{"formula": "CuGaSe4Si", "sg": "I-4, No. 82", "xc": "HSE", "calculated band gap [eV]": 2.68}
{"formula": "GaHf4N2", "sg": "Cmcm, No. 63", "case": "neutral missing N atom, N-rich chemical potentials", "xc": "r²SCAN", "defect formation energy [eV]": 4.11}
{"formula": "BaCu2Se2", "sg": "Pnma, No. 62", "xc": "r²SCAN+rVV10", "formation energy from the elements [eV/atom]": -1.06}
{"formula": "C4N6", "sg": "Cmce, No. 64", "case": "S incorporated on the N sublattice", "xc": "the study of a defect in HSE06 (in r²SCAN+rVV10's lattice)", "HSE06 donor charge transition level below the conduction band minimum [eV]": 2.61, "deepest defect transition level measured from the nearer of the VBM and CBM (HSE06) [eV]": 0.38}
{"formula": "C4Sc2Zr3", "sg": "C2/m, No. 12", "xc": "r²SCAN", "elongation of the equilibrium morphology": 1.01, "equilibrium crystal shape (ECS) flatness": 1.17, "area fraction of the dominant facet family in the Wulff shape [%]": 60, "average surface energy of the equilibrium crystal shape [J m-2]": 1.537, "E_f of a 5 nm nanoparticle [eV/atom]": -0.644, "Wulff shape sphericity Ψ": 0.84}
{"formula": "AgCuGeTe4Zn(110) surface", "sg": "I-4, No. 82", "xc": "the study of adsorption in HSE06+D4 (starting from r²SCAN's structures)", "remark": "at this coverage", "energy change on hydrogen adsorption using the HSE06 hybrid functional with Grimme's D4 dispersion [eV]": 0.38}
{"formula": "Ta4Tc", "sg": "I4/m", "xc": "r²SCAN", "formation energy from the elements [eV/atom]": -0.25}
{"formula": "Ag4Se8Sn3(11-26) surface", "sg": "R-3m, No. 166", "xc": "r²SCAN+rVV10", "specific surface energy [J m-2]": 0.48}
{"formula": "orthorhombic perovskite GaGdO3", "xc": "PBE0", "formation energy from the elements [eV/atom]": -2.79}
{"formula": "Ag16Ge7O24Si(111) surface", "sg": "P1, No. 1", "xc": "r²SCAN", "specific surface energy [J m-2]": 0.71}
{"formula": "CrLa8O32V7", "sg": "P1, No. 1", "xc": "HSE", "crystallographic density Dx [g/cc]": 5.06, "energy above the convex hull of competing phases [meV per atom]": 25}
{"formula": "Cd4CrSb16Sn8Zn3", "sg": "I-4, No. 82", "xc": "r²SCAN+rVV10", "V/N [Å³/atom]": 32.9}
{"formula": "Fe9O10", "sg": "P-1, No. 2", "xc": "r²SCAN+U+rVV10", "calculated minimum direct band gap [eV]": 1.33}
{"formula": "O6SnTa2", "sg": "C2/c, No. 15", "xc": "DD-r²SCANH with spin-orbit coupling", "calculated band gap [eV]": 3.47}
{"formula": "KMoN2(301) surface", "sg": "I-42d, No. 122", "xc": "r²SCAN", "workfunction [eV]": 2.37}
{"formula": "AlLa4LiO8", "sg": "Cmmm, No. 65", "xc": "HSE", "calculated band gap [eV]": 3.71}